{"compound": "ScCo2RbCl8", "space_group": "C2/m, No. 12", "method": "r2SCAN+U+rVV10", "nearest neighbours (Co–Cl) [Å]": 2.21, "nearest neighbours (Sc–Cl) [Å]": 2.47, "nearest neighbours (Rb–Cl) [Å]": 3.31}
{"compound": "In3Au4La", "space_group": "R-3m, No. 166", "method": "r²SCAN", "nearest neighbours (Au–In) [Å]": 2.80, "nearest neighbours (La–Au) [Å]": 3.16}
{"compound": "Fe3Ta2Sc", "space_group": "P4/mmm, No. 123", "method": "r²SCAN", "nearest neighbours (Ta–Fe) [Å]": 2.57, "nearest neighbours (Sc–Fe) [Å]": 2.79}
{"compound": "Sc2MgAl", "space_group": "Fm-3m", "method": "r²SCAN", "nearest neighbours (Sc–Al) [Å]": 3.00, "nearest neighbours (Sc–Mg) [Å]": 3.00}
{"compound": "PdNi6V", "space_group": "P4/mmm, No. 123", "method": "r²SCAN", "nearest neighbours (Ni–Ni) [Å]": 2.45, "nearest neighbours (V–Ni) [Å]": 2.46, "nearest neighbours (Ni–Pd) [Å]": 2.54}
{"compound": "In3Pd4CaSr2", "space_group": "P-4m2, No. 115", "method": "r²SCAN", "nearest neighbours (Pd–In) [Å]": 2.67, "nearest neighbours (Ca–Pd) [Å]": 2.83, "nearest neighbours (Sr–Pd) [Å]": 3.42}
{"compound": "SnTe2", "space_group": "Ibam, No. 72", "method": "r2SCAN+rVV10", "nearest neighbours (Sn–Te) [Å]": 2.78}
{"compound": "Sr2Ca6RhAg", "space_group": "Fm-3m", "method": "r²SCAN", "nearest neighbours (Ca–Rh) [Å]": 2.78, "nearest neighbours (Ca–Ag) [Å]": 3.02, "nearest neighbours (Sr–Ca) [Å]": 4.10}
{"compound": "C6H9BrN2O6P2", "space_group": "P-1, No. 2", "method": "r2SCAN+rVV10", "nearest neighbours (C–Br) [Å]": 1.88}
{"compound": "NaNpF6", "space_group": "Fm-3m", "method": "r²SCAN", "nearest neighbours (Np–F) [Å]": 2.07, "nearest neighbours (Na–F) [Å]": 2.28}
{"compound": "Sn2AgGeAs4", "space_group": "I-42m, No. 121", "method": "r2SCAN+rVV10", "nearest neighbours (Ge–As) [Å]": 2.47, "nearest neighbours (Ag–As) [Å]": 2.59, "nearest neighbours (Sn–As) [Å]": 2.67}
{"compound": "RuTl3Na2O6", "space_group": "C2/m, No. 12", "method": "r²SCAN", "nearest neighbours (Ru–O) [Å]": 1.93, "nearest neighbours (Na–O) [Å]": 2.37, "nearest neighbours (Tl–O) [Å]": 2.43}